Computed values

## SmCuO3 (Pnma)
r2SCAN+U results
ρ_calc: 7.33 g/cc
ΔE vs. competing phases: 53 meV/atom

## Sb2Po2Te (R-3m)
r2SCAN with spin-orbit coupling results
E_inv (r2SCAN, negative for inverted bands): -0.77 eV

## Cu2MoO4 (R-3)
r2SCAN+U+rVV10 results
shear modulus μ: 12 GPa
Young's modulus of elasticity: 31 GPa

## Fe2GaCrO6 (R3)
r2SCAN+U results
net spin moment: 0.30 μ_B/atom